DFT-r2SCAN run on amorphous indium-zinc oxide (2:1 In:Zn), In atom (neighbours O at 2.10, 2.12, 2.16, 2.18 and 2.41 Å; nearest metal In at 3.27 Å; 3.98 Å from the defect) at an O vacancy (charge +1; the missing O was bonded to 4 In; nearest metals In at 1.7 Å, In at 2.4 Å, In at 2.5 Å, In at 2.8 Å and Zn at 3.6 Å) (remark: a learned potential made the glass; it may ionize in a larger cell; this form is never the stable one in HSE06) finished: Ns↑ − Ns↓ in the atom's PAW sphere = 0.004 electrons, p-projected spin density integrated over the atomic PAW sphere = 0.001 electrons, l = 2 spin population in the atom's PAW augmentation sphere = 0.002 electrons
DFT-r2SCAN run on S at the coincidence-lattice interface between Rh(111) and Si-terminated 3C-SiC(111), area per solute 0.75 nm², supercell with 4:3 surface cells, rotation angle 30°, in-plane strains in SiC of 0.7% and 0.7% (remark: this method missed its lab check; an idealized interface, with no sites tried inside the SiC; the conductor would break within itself first; includes a transfer of charge that parted faces wouldn't have) finished: Rice-Wang change in work of separation per solute atom, solute on the SiC fracture surface (negative if embrittling) = -2.73 eV, W_sep(segregated) − W_sep(clean) per unit area, solute on the SiC fracture surface = -0.58 J/m²
r²SCAN+rVV10 run on clean Ir(111), Si atom (bonded to 4 Cl, and to Ir of the surface) of intact adsorbed SiCl4, areal coverage of 0.98 per square nanometer (remark: at best metastable, as a reacted form is lower) finished: shortest Si–Cl bond length = 2.08 Å, largest bonded Si–Cl distance = 2.36 Å, r(Si_ads–Ir_surf) = 2.33 Å, height z (z = 0 at the top heavy atom of the adsorbate-free surface) = 2.4 Å
r²SCAN with semicore states run on reduced-density amorphous InGaZnO4 (ρ = 4.75 g cm⁻³), Zn atom (bonded to 4 O at 1.92 to 2.04 Å), sample 5, generated by quenching, no defect introduced (remark: such values missed their lab check; a learned potential made the glass) finished: C_Q(⁶⁷Zn) = 31.7 MHz
r²SCAN+rVV10 run on MoO2Cl2 adsorbed on amine-functionalized monoclinic HfO2(001) with bridging NH2 and bridging OH at 3.8 and 3.8 per nm², respectively, non-dissociative adsorption, θ = 0.95 nm⁻² (remark: the surface is metastable, as it has a lower form) finished: surface preparation energy (distortion to the adsorption geometry) = 0.82 eV, adsorbate preparation energy = 1.95 eV, interaction energy of adsorbate and substrate frozen in their adsorbed geometries = -4.70 eV, nonlocal dispersion contribution to the adsorption energy = -0.53 eV, ΔZPVE upon adsorption = 0.03 eV, largest harmonic wavenumber of the adsorbed species = 997 cm⁻¹
harmonic transition-state theory on rev-vdW-DF2 run on the reaction MoOBr* → MoO* + Br* on Mo/N-terminated β-Mo2N(001) (remark: this method missed its lab check on barriers; the saddle has no imaginary mode on a rigid slab) finished: log10 k_fwd (s⁻¹) at 200 °C = 5.0, log10 k_fwd (s⁻¹) at 300 °C = 6.4, log10 k_fwd (s⁻¹) at 400 °C = 7.3, 300 °C reverse rate constant per site at unit coverages, log10(k/s⁻¹) = 11.6
ωB97M-V//r²SCAN+rVV10 with a CCSD(T) cluster correction run on amorphous SiO2 with a surface OH concentration of 4.1 per nm², reaction O-H* + (O)2Sn(NMe2)2* → (O)3Sn(NMe2)* + HNMe2 (later ligand exchange; following O-H* + Sn(NMe2)4 → O-Sn(NMe2)3* + HNMe2 and then O-H* + O-Sn(NMe2)3* → (O)2Sn(NMe2)2* + HNMe2; the grafted Sn is bonded to two O of the surface), surface cell area 1.45 nm² (remark: r2SCAN+rVV10 missed its lab check on barriers; may be largely strain; one patch of a glass that a learned potential made) finished: E_act = 0.35 eV, energy barrier of the reverse surface reaction, from adsorbed products = 1.24 eV, overall kinetic barrier for reaction and desorption (largest cumulative climb between any state and a later one) = 1.44 eV
binary-encounter-Bethe (BEB) theory on Hartree-Fock orbitals with an ωB97M-V threshold run on gaseous GeH3, name: germyl radical (remark: not checked against measurements) finished: Maxwellian electron-impact ionization rate coefficient at Te = 2 eV = 2.8e-16 m³/s, Maxwellian electron-impact ionization rate coefficient at Te = 3 eV = 1.8e-15 m³/s, Maxwellian electron-impact ionization rate coefficient at Te = 5 eV = 1e-14 m³/s, Maxwellian electron-impact ionization rate coefficient at Te = 10 eV = 4.4e-14 m³/s